Computed values

Task: estimate the HSE06 hybrid DFT result for neutral V(Co) in FeCoSn4 (I422) (24-atom supercell).
Answer: density of states within about 0.4 eV of the Fermi level 0.312 states/eV per atom, spin polarisation near the Fermi level 8.06 %, net spin moment of the cell 13.81 μB and largest spin moment on one atom 2.916 μB

Task: estimate the r²SCAN+rVV10 result for Na(Nb) (site 2 of 2) in NbSe2 (P63/mmc) (1 in every 12 substituted).
Answer: density of states within about 0.4 eV of the Fermi level 0.521 states/eV per atom

Q: What does r²SCAN+D3(BJ) give for a neutral Mg-on-Ag antisite in BaMg2Ag4 (I4/mmm) (28-atom cell)?
A: The density of states within about 0.4 eV of the Fermi level is 0.377 states/eV per atom.

Q: What does r²SCAN+D3(BJ) give for Sc4GeSe3 (I4/mmm)?
A: The density of states within about 0.4 eV of the Fermi level is 0.401 states/eV per atom.

Task: estimate the HSE06 hybrid DFT result for TiAuIn2 (P4/mmm).
Answer: density of states within about 0.4 eV of the Fermi level 0.452 states/eV per atom

Q: What does r²SCAN+rVV10+SOC give for Ga(In) (next to 3 Ag and 9 In) in Ag3In4Sn (P3m1) (1 in every 16 substituted) (remark: doubtful)?
A: The density of states within about 0.4 eV of the Fermi level is 0.358 states/eV per atom.

Q: What does optB88-vdW give for neutral Ge(Pd) (4-fold site) in CaPd2GaGe (P4/nmm) (30-atom supercell)?
A: The density of states within about 0.4 eV of the Fermi level is 0.485 states/eV per atom.

Task: estimate the WC result for InAu5Sb2 (P21/m).
Answer: density of states within about 0.4 eV of the Fermi level 0.350 states/eV per atom